Simulation summary

Within DD-r²SCAN, Ga_Si-B_Si in elemental silicon (minimum-energy configuration at every charge state) is found to have a relaxation volume (charge -1, Fermi level at the valence band top) of -13.1 Å³, a relaxation volume (charge -1, Fermi level at the conduction band bottom) of -10.4 Å³, a slope of the formation energy with tensile biaxial strain in the (001) plane (charge -1, Fermi level at the valence band top) of 102 meV/%, a slope of the formation energy with tensile strain under uniaxial stress along [110] (charge -1, Fermi level at the valence band top, minimum over orientations) of 29 meV/% and a slope of the formation energy with tensile strain under uniaxial stress along [110] (charge -1, Fermi level at the valence band top, maximum over orientations) of 67 meV/%.
Within DD-PBE0 on r²SCAN geometries, Ni_i in CDO (SiCOH), CH3/Si = 2/3 (charge state 0, averaged over the lowest-energy site in each cell) (remark: not checked against measurements; the glass is a bond-switching model) is found to have a solution energy (against a free Ni atom) of 0.37 eV.
a TiC(001)/P4mm-BaTiO3(001)/TiC(001) capacitor under short-circuit boundary conditions (17 cation planes thick, ending in TiO2, rock-salt TiC strained to fit the film, abrupt single-domain model) was studied in RPBE on r²SCAN+rVV10 geometries (remark: the same calculation in r2SCAN+rVV10 missed its lab check; the electrode is strained by up to 8.2%; carriers spilled into the film in r2SCAN+rVV10, so barriers and fields reflect a pinned band edge, not the interface; includes any change in the interface's bonding), where its change in the electron barrier on polarization switching (pointing away from the electrode minus toward it) equals 0.74 eV.
the gas-phase reaction Hf(NMe2)4(NCMe) → Hf(NMe2)4 + MeCN (NCMe: acetonitrile) was studied in r²SCAN-D4//PBE0-D3(BJ) (remark: not checked against measurements), where its bond dissociation enthalpy at 298 K equals 29.2 kJ/mol.
Within LAK on r²SCAN geometries, a Ga atom (bonded to 4 O; 3.95 Å from the defect) at an O vacancy holding one H (charge -1; as H on metal; the missing O was bonded to 1 In, 1 Ga and 1 Zn; nearest metals Zn at 1.8 Å, In at 2.3 Å, Ga at 2.8 Å, Zn at 3.2 Å and Ga at 3.5 Å) in amorphous InGaZnO_x (In/Ga/Zn molar ratio 1/3/2) (remark: such values missed their lab check; a learned potential made the glass; metals trap two of the electrons, and in HSE06 such forms are almost never as stable as charge +1; includes a lasting rearrangement of the glass) is found to have a quadrupole coupling C_Q of ⁷¹Ga of 16.1 MHz.
Within r²SCAN+rVV10//rev-vdW-DF2, an adlayer of NH2 on Al-terminated γ-TiAl(110) (1.37 nm² cell) (remark: not checked against measurements; the surface itself rearranges; at best metastable in rev-vdW-DF2; lies above a mixture of thinner and denser layers in rev-vdW-DF2; may be far too high, as forms that rebuild the surface were set aside; the slab's lower magnetic state isn't used) is found to have a mean formation energy per adsorbate (14.6 per nm², against NH3(g) and H2(g)) of -0.45 eV.
HCO(ads) → CH(ads) + O(ads) on Si-terminated NbSi2(10-12) was studied in r²SCAN+rVV10//rev-vdW-DF2 (remark: the same calculation in rev-vdW-DF2 missed its lab check), where its activation barrier from the adsorbed reactant equals 0.34 eV.
Within r²SCAN+rVV10, hydroxylated wurtzite ZnO(0001), with 5.6 bridging OH per nm², after replacing 3.7 OH per nm² by F (1.08 nm² cell) (remark: the polar slab has an unscreened field) is found to have a highest occupied level of the slab's upper half (relative to vacuum) of -5.94 eV and a lowest unoccupied level of the slab's upper half (relative to vacuum) of -4.30 eV.
the reaction Al(Me-amd)Cl2* → Al(Me-amd)Cl* + Cl* on Al-terminated θ-CuAl2(001) (Me-amd: N,N'-dimethylacetamidinate) was studied in r²SCAN+rVV10//rev-vdW-DF2 (remark: this method puts whole depositions too far uphill), where its reaction energy (each species adsorbed separately) equals 0.12 eV.
Within r²SCAN+rVV10, a zero-bias junction of FE Hf0.5Zr0.5O2(001) (Pca2_1) with Ti-terminated TiN(111) on both sides (8 cation planes thick, ordered alloy, rock-salt TiN strained to fit the film, abrupt single-domain model, polarization counted from cubic fluorite, with 1/6 O removed for each outermost cation at its top interface, polarized toward the top interface, planes counted from the interface that the polarization points away from) (remark: not checked against measurements) is found to have a density of states at the Fermi level in cation plane 1 of 0.22 per eV per cation, a density of states at the Fermi level in cation plane 2 of 0.013 per eV per cation, a density of states at the Fermi level in cation plane 3 of 0.0022 per eV per cation, a density of states at the Fermi level in cation plane 4 of 0.00060 per eV per cation, a density of states at the Fermi level in cation plane 5 of 0.0023 per eV per cation and a density of states at the Fermi level in cation plane 6 of 0.024 per eV per cation.
Within LAK on r²SCAN geometries, a Zn atom (bonded to 4 O; 3.20 Å from the defect) at an O vacancy holding one H (charge +1; as H on metal; the missing O was bonded to 2 In and 1 Ga; nearest metals Ga at 1.8 Å, In at 2.0 Å, In at 2.4 Å, Zn at 3.2 Å and Zn at 3.3 Å) in amorphous InGaZnO4 cooled from the melt at 3 K/ps (remark: such values missed their lab check; a learned potential made the glass) is found to have a quadrupole coupling C_Q of ⁶⁷Zn of 23.4 MHz.
Within r²SCAN-D4//ωB97X-D3(BJ), gaseous ScCp2⁻ (triplet, anion of: bis(cyclopentadienyl)scandium) (remark: the singlet is spin-contaminated, so the true gap is probably about twice this; a ground state's spin is unsure; more diffuse functions might bind the anion more; the ion is at best metastable) is found to have an electronic energy of the singlet relative to the triplet of 0.09 eV.
an isolated Li⁰–Ru⁰ atom pair (collision: head-on, energy: CM frame, electronic state: lowest found) was studied in scalar-relativistic MP2 (remark: not checked against measurements), where its distance of closest approach (at 1 eV) equals 1.608 Å, its distance of closest approach (at 3 eV) equals 1.427 Å, its distance of closest approach (at 10 eV) equals 1.160 Å, its distance of closest approach (at 30 eV) equals 0.941 Å, its distance of closest approach (at 100 eV) equals 0.700 Å and its distance of closest approach (at 300 eV) equals 0.498 Å.
A Zn atom (with a share of the trapped electrons; neighbours O at 1.99, 2.02 and 2.02 Å; nearest metal Ga at 2.62 Å; 1.97 Å from the defect) at an O vacancy holding one H (charge -1; as H on metal; the missing O was bonded to 1 Ga and 3 Zn; nearest metals Ga at 1.5 Å, Zn at 1.7 Å, Zn at 1.8 Å, Zn at 2.0 Å and Ga at 3.3 Å) in amorphous Ga-Zn-O with Ga:Zn = 1:1 was studied in r2SCAN (remark: a learned potential made the glass; metals trap two of the electrons, and in HSE06 such forms are almost never as stable as charge +1), where its gain of s electrons in the atom's sphere (relative to the same atom without the defect) equals 0.06.
Interstitial H (charge -1; 2.3 Å into the amorphous SiO2 from the interface; nearest its centre are H at 0.0 Å, Si at 1.5 Å and O at 2.4 Å) in a stack of HfO2 on SiO2 (both amorphous) was studied in PBEsol on HSE06 geometries (remark: atoms' shifts narrowly missed their lab check; one small model of the interface), where its initial-state Si 2p binding-energy shift caused by the defect (one atom 1.5 Å from the defect's centre) equals -1.24 eV, its initial-state O 1s binding-energy shift caused by the defect (one atom 2.4 Å from the defect's centre, the lower in value of 2 sorts there) equals -1.96 eV, its initial-state O 1s binding-energy shift caused by the defect (one atom 2.4 Å from the defect's centre, the higher in value of 2 sorts there) equals -0.79 eV, its initial-state O 1s binding-energy shift caused by the defect (one atom 2.6 Å from the defect's centre, the 3rd highest in value of 3 sorts there) equals -0.58 eV, its initial-state O 1s binding-energy shift caused by the defect (one atom 2.6 Å from the defect's centre, the 2nd highest in value of 3 sorts there) equals -0.40 eV and its initial-state O 1s binding-energy shift caused by the defect (one atom 2.6 Å from the defect's centre, the highest in value of 3 sorts there) equals -0.15 eV.
Within r2SCAN, Pt2NiGe (space group Fmmm) (r2SCAN-optimized geometry with lattice parameters a < b < c) is found to have a ballistic conductance per area (across the (001) plane) of 0.151 ×10¹⁵ S/m², a ballistic conductance per area (across the (100) plane) of 0.136 ×10¹⁵ S/m², a ballistic conductance per area (across the (010) plane) of 0.164 ×10¹⁵ S/m², a ballistic conductance per area (across the (110) plane) of 0.163 ×10¹⁵ S/m², a ballistic conductance per area (across the (101) plane) of 0.154 ×10¹⁵ S/m² and a ballistic conductance per area (across the (011) plane) of 0.164 ×10¹⁵ S/m².
Within DLPNO-CCSD(T)/CBS//B3LYP-D4 plus ωB97M-V/SMD solvation, peracetic acid (PAA) oxidation of the Si–Si bond of the Si model cluster Si(SiH3)2(OH)–SiH3 in aqueous solution (+3 explicit H2O, 1 M etchant, 1-step oxidation, alternative to the lowest route found) (remark: this method missed its lab check) is found to have a Gibbs energy barrier at 25 °C (largest rise from the reactants or any minimum reached first) of 102.0 kJ/mol.
CHCCH on Co/Si-terminated CoSi2(110) was studied in rev-vdW-DF2, where its shortest bond from adsorbate C to surface Si equals 1.87 Å, its shortest bond from adsorbate C to surface Co equals 2.04 Å, its longest C-H bond length within the adsorbate equals 1.10 Å and its longest C-C bond length within the adsorbate equals 1.37 Å.
Within ωB97X-D3(BJ), gaseous ZnEt(OSiH3)⁻ (doublet, anion of: ethyl(siloxo)zinc) is found to have a zero-point energy of 2.498 eV.
Within r²SCAN on HSE06 geometries, H_i-B_Si in sinoite (disilicon dinitride oxide) (charge +1, spin 1/2, about C1 symmetry, nucleus: O with 2 Si at 1.61 to 1.64 Å, 2.77 Å from the atom with the most spin) is found to have a quadrupole coupling eQVzz/h of ¹⁷O of -5.23 MHz and a net spin on the atom (in its Voronoi cell) of 0.025 electrons.
tetragonal Nb3Si was studied in rev-vdW-DF2, where its energy of a I-4 structure above this one equals 0.034 eV/atom.
Within optB88-vdW//rev-vdW-DF2, the decomposition of chemisorbed or physisorbed AlH2(CH2CHCH2) to surface-bound AlH(CH2CHCH2) and H on Al/Co-terminated CoAl(110) (remark: this method puts whole depositions too far uphill) is found to have a reaction energy (each species adsorbed separately) of -0.03 eV.
Within RPBE//rev-vdW-DF2, (CH3)2NNH2 on Cu(111) (remark: the same calculation in rev-vdW-DF2 missed its lab check) is found to have an adsorption energy (negative if bound) of 0.20 eV and a formation energy (against CH4(g), NH3(g) and H2(g)) of 4.11 eV.
Within transition-state theory on ωB97M-V//r²SCAN+rVV10, trimethoxy(phenyl)silane adsorbed on amorphous Al2O3 with 7.2 OH per nm² (2.22 nm² cell) (remark: not checked against measurements; one patch of a glass that a learned potential made; the slab has a lower form) is found to have a Arrhenius activation energy of molecular desorption (250 °C) of 1.66 eV, a log10 of the rate constant of molecular desorption in s⁻¹ (150 °C) of 1.1, a log10 of the rate constant of molecular desorption in s⁻¹ (250 °C) of 4.9, a log10 of the rate constant of molecular desorption in s⁻¹ (350 °C) of 7.5 and a log10 of the rate constant of molecular desorption in s⁻¹ (450 °C) of 9.3.